First-principles data

Task: estimate the r2SCAN+SOC result for the (11-20) surface of Pt$_2$Ag in No. 164 (12.4 Å film) (remark: doubtful: it includes the strain energy of another functional's geometry).
Answer: γ$_{surf}$ 1.8 J/m2

Task: estimate the r2SCAN result for neutral antisite Rh on the Ge sublattice (RhGe) in Mg$_2$RhAl$_4$Ge$_2$ in No. 12 (36-atom cell, from the pure elements) (remark: doubtful).
Answer: ΔE$_f$ -1.5 eV

Task: estimate the r2SCAN result for a neutral Hg-on-I antisite in a sheet of HgGaTeI (36-atom cell).
Answer: calculated largest energy gap near the Fermi level 1.963 eV and calculated energy gap between occupied and unoccupied states 0.000 eV

Task: estimate the r2SCAN result for a neutral N interstitial defect ($\mathrm{N_{i}}$) in La$_2$ScTe$_2$S$_2$ in No. 139 (35-atom cell).
Answer: largest displacement magnitude among host-lattice atoms 1.880 Å

Task: estimate the OFR2 result for a neutral vacant Sn site (VSn) (next to 4 Ge) in SnGe$_3$ in No. 12 (32-atom cell, Sn-rich) (remark: doubtful: it includes the strain energy of another functional's geometry).
Answer: ΔE$_f$ 2.7 eV

Task: estimate the r2SCAN result for the (100) surface of Fe$_2$NiGa in No. 139 (6.9 Å film) (remark: doubtful: it includes the strain energy of another functional's geometry).
Answer: γ$_{surf}$ 2.0 J/m2

Task: estimate the rev-vdW-DF2 result for the (11-20) surface of In5AsSb4 in R-3m (8.4 Å film).
Answer: DOS within ~0.2 eV of E$_F$ 0.600 states/eV per atom

Task: estimate the r2SCAN result for the (010) surface of Ga$_2$AlP$_3$ in No. 9 (17.3 Å film).
Answer: VBM depth below vacuum 5.7 eV

Q: What does HISS give for Sr$_2$TiPtO$_6$ in No. 87 (remark: doubtful)?
A: The effective mass of electrons is 0.40 m_e.

Q: What does PET-OMAD-S (machine-learned potential) give for a neutral vacant Y site (VY) (site 2 of 2) in YIn$_3$ in No. 12 (36-atom cell, In-rich)?
A: The ΔE$_f$ is 0.3 eV.

Q: What does AM05 give for substitutional Cu on the Au site (CuAu) in Hf$_5$Co$_2$Au in No. 140 (1 in 4)?
A: The DOS within ~0.4 eV of E$_F$ is 1.002 states/eV per atom.

Q: What does r2SCAN give for Hf2CrN3 in Immm?
A: The a is 3.126 Å, the unit cell dimension b is 4.480 Å, the unit-cell parameter c is 9.363 Å, the ρ is 11.42 g/cm^3, the avg. NN distance r$_{NN}$ is 2.172 Å and the shortest nearest-neighbor distance is 2.170 Å.

Task: estimate the PET-OMat-S (machine-learned potential) result for a neutral N interstitial in Mn6N in C2/m (28-atom cell, Mn-rich).
Answer: ΔE$_f$ 0.2 eV

Task: estimate the HSE06 result for Cl substituting for Se (site 3 of 3) in Sc5TeSe5 in P-1 (1 in 15).
Answer: energy of substitution 0.7 eV

Q: What does r2SCAN give for the (010) surface of Cs4RuO4 in C2/m (9.9 Å film)?
A: The E$_{vac}$ − E$_{CBM}$ is 2.7 eV.

Q: What does LAK give for a neutral vacant Sn site (VSn) (next to 3 Si and 1 Sn) in Sn$_3$GeSi$_{12}$ in No. 8 (32-atom cell, from the pure elements) (remark: doubtful: it includes the strain energy of another functional's geometry)?
A: The ΔE$_f$ is 0.0 eV.

Q: What does PBEsol give for Y2Cr2CSi2 in C2/m?
A: The DOS within ~0.4 eV of E$_F$ is 0.493 states/eV per atom.

Task: estimate the GAM result for the (100) surface of CaRhSiN in P4/nmm (7.7 Å film) (remark: doubtful).
Answer: DOS within ~0.2 eV of E$_F$ 0.275 states/eV per atom

Q: What does BLYP give for the (010) surface of Zr$_6$N$_5$O in No. 12 (9.7 Å film)?
A: The calculated bandgap energy is 0.0 eV.

Task: estimate the PBEsol result for Ba$_6$ZnIn$_3$Ge$_4$ in No. 5.
Answer: mean atomic volume 32 Å³/atom

Task: estimate the HSE06 result for a thin film exposing the (101) face of Au$_2$In (about 9 Å thick, with Sn for the outermost In).
Answer: calculated bandgap energy 0.0 eV

Q: What does PBEsol give for the (100) surface of Na2HgSnSe4 in I-4 (10.1 Å film)?
A: The E$_{vac}$ − E$_{CBM}$ is 3.8 eV.

Task: estimate the PBEsol result for NdPt5 in P6/mmm.
Answer: spin polarization P close to the Fermi level 61.16 % and largest local spin magnetic moment μ$_{spin}$ 3.167 μ_B

Q: What does LDA give for HfZrGa$_2$ in No. 109 (remark: doubtful: it includes the strain energy of another functional's geometry)?
A: The ΔE$_f$ is -0.6 eV per atom.